{"compound": "C3H5LiO4", "space_group": "P21/c, monoclinic", "method": "r²SCAN+rVV10", "lithium electric field gradient (Vzz) [×10²¹ V/m²]": 0.139, "η of the EFG at Li": 0.23, "magnitude of e²qQ/h at the Li site [MHz]": 0.135, "highest nuclear quadrupole resonance frequency of lithium [MHz]": 0.068}
{"compound": "Ag3(NO3)2(N3)", "space_group": "Cmc21, orthorhombic", "method": "r²SCAN shifted to the HSE06 gap", "index of refraction for a-polarized light (589 nm)": 1.95, "index of refraction for b-polarized light (589 nm)": 1.72, "RI at 589 nm (along c)": 2.36}
{"compound": "V2RuB2", "space_group": "P4/mbm, tetragonal", "system": "99Ru Mössbauer spectrum", "method": "DFT-r2SCAN", "δ(Ru) relative to metallic Ru [mm/s]": 0.07, "Mössbauer quadrupole coupling of ruthenium [mm/s]": 0.82, "ruthenium electric field gradient (Vzz) [×10²¹ V/m²]": 10.6, "η of the EFG at Ru": 0.00}
{"compound": "Ca4PtAg3", "space_group": "Pm, monoclinic", "method": "DFT-r2SCAN", "DOS at the Fermi level (SOC included) [per eV per atom]": 0.45}
{"compound": "LaAu3", "space_group": "Pmmn, orthorhombic", "method": "DFT-r2SCAN", "DOS at the Fermi level (SOC included) [per eV per atom]": 0.29}
{"compound": "Hg2TeBr3", "space_group": "P21/c, monoclinic", "method": "r²SCAN+rVV10", "tellurium electric field gradient (Vzz) [×10²¹ V/m²]": 44.0, "η of the EFG at Te": 0.49}
{"compound": "CuZn2In", "space_group": "P21/m", "method": "DFT-r2SCAN", "remark": "metallic, and in good metals electrons carry most of the heat", "Pugh's ductility index (B/G)": 5.75, "speed of longitudinal sound waves [km s⁻¹]": 3.56, "shear sound velocity [km s⁻¹]": 1.34, "Debye velocity [km s⁻¹]": 1.52, "ΘD [K]": 178, "theoretical minimum κL [W m⁻¹ K⁻¹]": 0.54}
{"compound": "Ba3Ga3Ge2", "space_group": "Cmcm, orthorhombic", "method": "DFT-r2SCAN", "DOS at EF [per eV per atom]": 0.27}
{"compound": "Ac2ONI", "space_group": "I-4m2, tetragonal", "method": "r²SCAN+rVV10", "first-neighbor distance r(Ac–N) [Å]": 2.45, "first-neighbor distance r(Ac–O) [Å]": 2.45, "first-neighbor distance r(Ac–I) [Å]": 3.86}
{"compound": "SbCl3", "space_group": "Pnma", "method": "r²SCAN+rVV10", "electron occupation of the 5s subshell per antimony atom": 1.9, "band center ε_5s − E_VBM of occupied Sb states [eV]": -6.86, "electron occupation of the 5p subshell per antimony atom": 2.0, "electron occupation of the 3p subshell per chlorine atom": 5.4, "band center ε_3p − E_VBM of occupied Cl states [eV]": -1.77}
{"compound": "Cs2NiAuBr6", "space_group": "I4/mmm, tetragonal", "method": "r²SCAN+U+rVV10", "calculated VBM–CBM gap [eV]": 0.5}
{"compound": "BiP", "space_group": "C2/m, monoclinic", "method": "r²SCAN+rVV10", "remark": "metallic, and in good metals electrons carry most of the heat", "Pugh's ductility index (B/G)": 2.21, "speed of longitudinal sound waves [km s⁻¹]": 2.84, "shear sound velocity [km s⁻¹]": 1.51, "Debye velocity [km s⁻¹]": 1.69, "ΘD [K]": 165, "theoretical minimum κL [W m⁻¹ K⁻¹]": 0.35}
{"compound": "Y4Ni2InGe4", "space_group": "C2/m, monoclinic", "method": "DFT-r2SCAN", "nickel electric field gradient (Vzz) [×10²¹ V/m²]": -2.64, "η of the EFG at Ni": 0.54, "magnitude of e²qQ/h at the Ni site [MHz]": 10.3, "highest nuclear quadrupole resonance frequency of nickel [MHz]": 5.42, "indium electric field gradient (Vzz) [×10²¹ V/m²]": -8.48, "η of the EFG at In": 0.46}
{"compound": "ScTi2In", "space_group": "Cmcm, orthorhombic", "method": "DFT-r2SCAN", "magnitude of e²qQ/h at the Ti site [MHz]": 5.20, "highest nuclear quadrupole resonance frequency of titanium [MHz]": 1.08, "indium electric field gradient (Vzz) [×10²¹ V/m²]": -1.89, "η of the EFG at In": 0.72, "magnitude of e²qQ/h at the In site [MHz]": 35.4, "highest nuclear quadrupole resonance frequency of indium [MHz]": 5.64}
{"compound": "TlCuPdCl6", "space_group": "C2", "method": "r²SCAN+rVV10", "energy above hull (E_hull) [meV/atom]": 81, "energy of cohesion [eV atom⁻¹]": 2.89, "D_calc [g/cm3]": 4.16, "formation enthalpy with spin-orbit coupling [eV atom⁻¹]": -0.778}
{"compound": "Y4SbAs2Te", "space_group": "P2/m, monoclinic", "method": "r²SCAN+rVV10", "electron occupation of the 4d subshell per yttrium atom": 2.0, "electron occupation of the 5s subshell per antimony atom": 1.5, "mean energy of the filled antimony 5s states measured from the Fermi level [eV]": -9.59, "electron occupation of the 5p subshell per antimony atom": 3.9, "mean energy of the filled antimony 5p states measured from the Fermi level [eV]": -2.61, "electron occupation of the 4s subshell per arsenic atom": 1.5}